YScAg3 (Cmcm, no. 63)
functional: r2SCAN+D3(BJ)-ATM+SOC
D(E) averaged from about 0.4 eV below to about 0.4 eV above EF: 0.616 states/eV per atom
Sc2Ag3–Y2Ag3 mixing energy (I4/mmm endmembers as reference): 14.48 meV/atom

Al5N2Sb3 (Imm2, no. 44)
functional: WC
D(E) averaged from about 0.4 eV below to about 0.4 eV above EF: 0.218 states/eV per atom

Zr2PSe2 (C2/m, no. 12)
functional: r2SCAN meta-GGA
D(E) averaged from about 0.4 eV below to about 0.4 eV above EF: 0.306 states/eV per atom

Ca3GaO (Pm-3m)
functional: optB88-vdW
D(E) averaged from about 0.4 eV below to about 0.4 eV above EF: 0.582 states/eV per atom
maximum zone-centre vibrational frequency of the computational cell: 353.0 cm⁻¹

Zr5TiO3 (P31m)
functional: SCAN
D(E) averaged from about 0.4 eV below to about 0.4 eV above EF: 0.337 states/eV per atom

PbGe2 (Cm)
functional: AM05
D(E) averaged from about 0.4 eV below to about 0.4 eV above EF: 0.120 states/eV per atom

Fe8B3C (P422)
functional: WC
D(E) averaged from about 0.4 eV below to about 0.4 eV above EF: 0.834 states/eV per atom
spin polarization P close to the Fermi level: -18.73 %
maximum atom-resolved spin moment: 1.912 μ_B

Ta2ZrC3 (P4/nmm, no. 129)
functional: HSE06 hybrid DFT
D(E) averaged from about 0.4 eV below to about 0.4 eV above EF: 0.227 states/eV per atom

In3Se2S2 (C2/m)
functional: HSEsol
D(E) averaged from about 0.4 eV below to about 0.4 eV above EF: 0.170 states/eV per atom

W2Mo2Si7Ge (I4mm, no. 107), external pressure of 3 GPa
functional: optPBE-vdW
D(E) averaged from about 0.4 eV below to about 0.4 eV above EF: 0.147 states/eV per atom

Ba3W2N6 (I4/mmm)
functional: r2SCAN meta-GGA
D(E) averaged from about 0.4 eV below to about 0.4 eV above EF: 0.125 states/eV per atom

NiCo4 (I4/m)
functional: DFT (PBEsol)
D(E) averaged from about 0.4 eV below to about 0.4 eV above EF: 1.109 states/eV per atom
spin polarization P close to the Fermi level: -59.82 %
maximum zone-centre vibrational frequency of the computational cell: 270.0 cm⁻¹
maximum atom-resolved spin moment: 1.661 μ_B

HfPt4Se9Te (P3m1, no. 156), (0001)-plane biaxial strain: +2.4%, cell clamped out of plane
functional: GFN1-xTB (tight binding)
remark: doubtful: it relaxed to a cell whose proportions differ from the given one's by over 8%
D(E) averaged from about 0.4 eV below to about 0.4 eV above EF: 0.614 states/eV per atom
ΔE vs. the undeformed cell: 11.37 meV/atom
direction-averaged in-plane stress σip (positive for tension): 3.653 GPa

Ti6HfNb2In3 (Cmmm, no. 65), under biaxial strain of +1.2% in the (001) plane
functional: DFT (PBEsol)
D(E) averaged from about 0.4 eV below to about 0.4 eV above EF: 1.210 states/eV per atom
ΔE vs. the undeformed cell: 2.347 meV/atom
direction-averaged in-plane stress σip (positive for tension): 1.777 GPa

V2TiMoS8 (Pmm2, no. 25)
functional: DFT-LDA
D(E) averaged from about 0.4 eV below to about 0.4 eV above EF: 0.569 states/eV per atom
spin polarization P close to the Fermi level: 7.83 %
maximum atom-resolved spin moment: 0.633 μ_B

Ta3NbPt (Cm, no. 8)
functional: optB88-vdW
D(E) averaged from about 0.4 eV below to about 0.4 eV above EF: 0.859 states/eV per atom

NbS2 (P6_3/mmc, no. 194)
functional: LDA (VWN)
D(E) averaged from about 0.4 eV below to about 0.4 eV above EF: 0.603 states/eV per atom

Hf2SnPtSe8 (P2/m, no. 10), -2.4% strain applied along the [100] axis
functional: r2SCAN+D3(BJ)
D(E) averaged from about 0.4 eV below to about 0.4 eV above EF: 0.194 states/eV per atom
ΔE vs. the undeformed cell: 3.375 meV/atom
σ_uniaxial (tensile > 0): -1.919 GPa

WSb2 (I4/mcm, no. 140)
functional: DFT-LDA
D(E) averaged from about 0.4 eV below to about 0.4 eV above EF: 0.662 states/eV per atom

BaNbP2O8 (C2/m), +2.25% uniaxial strain along [100], other dimensions held
functional: DFT (PBEsol)
remark: doubtful: a missing or small moment may come from starting with too little spin, or none
D(E) averaged from about 0.4 eV below to about 0.4 eV above EF: 0.519 states/eV per atom

Ti6NbMoGe4 (C2/m)
functional: optB88-vdW
D(E) averaged from about 0.4 eV below to about 0.4 eV above EF: 0.741 states/eV per atom

Zr2Pd4HgAu (Cmmm, no. 65)
functional: rev-vdW-DF2
D(E) averaged from about 0.4 eV below to about 0.4 eV above EF: 0.481 states/eV per atom

W8Al3B (P422)
functional: BLYP
D(E) averaged from about 0.4 eV below to about 0.4 eV above EF: 0.660 states/eV per atom

TaPt3 (Fmmm, no. 69)
functional: AM05
D(E) averaged from about 0.4 eV below to about 0.4 eV above EF: 0.447 states/eV per atom